crystal; symmetry; theory; remark; energy relative to the composition-weighted average of SnGe6Si and SnC6Si in their I-4 forms [meV per atom]
SnGeC5Si; I-4, no. 82; vdW-DF3-opt1; doubtful: it includes the strain energy of another functional's geometry; 55.74